SiO$_2$ (P3$_1$21, trigonal), α-quartz structure, in uniaxial strain normal to (0001), lateral lattice held | r2SCAN meta-GGA | interatomic distance of the most elongated Si-O neighbor pair at 42.8% strain in tension: 1.843 Å